Calculated properties

Formula & Case & Functional & Remark & Result \\
\hline
slab of Pca2_1 Hf$_{0.5}$Zr$_{0.5}$O$_{2}$(111) in contact on both sides with the (111) surface of short-circuited platinum electrodes & 6 cation planes thick, ordered alloy, fcc Pt strained to fit the film, abrupt single-domain model, polarization counted from cubic fluorite, with 1/2 N added for each outermost cation at its top interface, polarized toward the top interface & r2SCAN+rVV10 & not checked against measurements; an electrode reconstructed & out-of-plane zero-field polarization of the structure in the film's middle (counted from cubic fluorite) 29.1 μC/cm²; electric displacement field in the film's middle 28.1 μC/cm²; out-of-plane strain in the film's middle (relative to the bulk at the same in-plane lattice) 0.1 % \\
wurtzite-phase Al$_{0.86}$B$_{0.14}$N (0001) layer between two grounded V-terminated VN (111) contacts & film thickness 8 cation layers, ordered zigzag chains of the minor cation, B1-VN constrained to the film's in-plane lattice, one domain & r2SCAN+rVV10 & not checked against measurements; an interface reacted & out-of-plane zero-field polarization of the structure in the film's middle (counted from the layered hexagonal structure) 139.5 μC/cm²; out-of-plane strain in the film's middle (relative to the bulk at the same in-plane lattice) 0.2 % \\
a shorted capacitor of wurtzite ZnO (0001) between C-ended TaC(111) electrodes & 8 cation planes thick, rock-salt TaC strained to fit the film, abrupt single-domain model & r2SCAN+rVV10 & not checked against measurements; carriers spilled into the film in r2SCAN+rVV10, so barriers and fields reflect a pinned band edge, not the interface & out-of-plane zero-field polarization of the structure in the film's middle (counted from the layered hexagonal structure) 90.1 μC/cm²; electric displacement field in the film's middle 94.6 μC/cm² \\
ferroelectric Pca2_1 Hf$_{0.5}$Zr$_{0.5}$O$_{2}$(001) film sandwiched between W(110) electrodes under short-circuit conditions & 8 cation planes thick, ordered alloy, bcc W strained to fit the film, single domain, polarization counted from cubic fluorite, with Ge in place of all the outermost cations at its top interface, polarized toward the top interface & r2SCAN+rVV10 & not checked against measurements; an interface reacted & out-of-plane zero-field polarization of the structure in the film's middle (counted from cubic fluorite) 52.7 μC/cm²; electric displacement field in the film's middle 52.4 μC/cm²; out-of-plane strain in the film's middle (relative to the bulk at the same in-plane lattice) 0.1 % \\
ferroelectric Pca2_1 Hf$_{0.5}$Zr$_{0.5}$O$_{2}$(001) film sandwiched between Mo(110) electrodes under short-circuit conditions & 8 cation planes, ordered alloy, bcc Mo strained to fit the film, single-domain abrupt model, P vs cubic fluorite, top-interface electrode layer of Al instead of Mo, P↑ toward the top & r2SCAN+rVV10 & not checked against measurements & out-of-plane zero-field polarization of the structure in the film's middle (counted from cubic fluorite) 45.6 μC/cm²; electric displacement field in the film's middle 43.2 μC/cm²; out-of-plane strain in the film's middle (relative to the bulk at the same in-plane lattice) 0.3 %; mean out-of-plane polar cation-anion offset in the bulk 0.29 Å \\
a shorted capacitor of polar (Pca21) HfO2 (001) between Mo(110) electrodes & 8 cation planes thick, bcc Mo strained to fit the film, abrupt single-domain model, polarization counted from cubic fluorite, with 1/2 H added for each outermost cation at its top interface, polarized away from the top interface & r2SCAN+rVV10 & not checked against measurements & out-of-plane zero-field polarization of the structure in the film's middle (counted from cubic fluorite) 59.2 μC/cm²; electric displacement field in the film's middle 60.6 μC/cm²; out-of-plane strain in the film's middle (relative to the bulk at the same in-plane lattice) -0.2 %; mean out-of-plane polar cation-anion offset in the bulk 0.29 Å \\
short-circuited capacitor of monoclinic P21/c Hf$_{0.5}$Zr$_{0.5}$O$_{2}$ (001) between Ta-terminated TaN(111) electrodes & 8 cation planes thick, ordered alloy, clamped to the polar phase's lattice, twofold axis a along the polar phase's long axis, rock-salt TaN strained to fit the film, abrupt single-domain model & r2SCAN+rVV10 & not checked against measurements & out-of-plane zero-field polarization of the structure in the film's middle (counted from cubic fluorite) 0.0 μC/cm²; electric displacement field in the film's middle 0.0 μC/cm²; out-of-plane strain in the film's middle (relative to the bulk at the same in-plane lattice) 0.1 % \\
MFM capacitor at V = 0 (film: Pca21 Hf$_{0.5}$Zr$_{0.5}$O$_{2}$ (001), both electrodes: TiN (111) with Ti termination) & 8 cation planes thick, ordered alloy, rock-salt TiN strained to fit the film, abrupt single-domain model, polarization counted from cubic fluorite, with Y in place of all the outermost cations and 1/2 O removed for each outermost cation at its top interface, polarized away from the top interface & r2SCAN+rVV10 & not checked against measurements; the film became distorted at an interface & out-of-plane zero-field polarization of the structure in the film's middle (counted from cubic fluorite) 40.1 μC/cm²; electric displacement field in the film's middle 36.3 μC/cm²; out-of-plane strain in the film's middle (relative to the bulk at the same in-plane lattice) 0.4 %; mean out-of-plane polar cation-anion offset in the bulk 0.29 Å \\
MFM capacitor at V = 0 (film: Pca21 HfO$_{2}$ (001), both electrodes: TiN (111) with N termination) & abrupt monodomain MFM stack, ferroelectric of 8 cation layers, rs-TiN strained to its lattice, P with respect to cubic fluorite & r2SCAN+rVV10 & not checked against measurements; an electrode reconstructed & out-of-plane zero-field polarization of the structure in the film's middle (counted from cubic fluorite) 69.9 μC/cm²; electric displacement field in the film's middle 74.7 μC/cm²; out-of-plane strain in the film's middle (relative to the bulk at the same in-plane lattice) -0.8 % \\